r2SCAN gives C₄CdCuN₄Rb (space group I4̄m2, #119) a net magnetization of 0.00 Bohr magnetons per atom.